Simulation summary

[HISS+SOC] Ba₂ZnCd₃O₆ (No. 5) (remark: doubtful: it includes the strain energy of another functional's geometry): energy relative to the composition-weighted average of BaZn₂O₃ and BaCd₂O₃ in their Immm forms = 15.78 meV per atom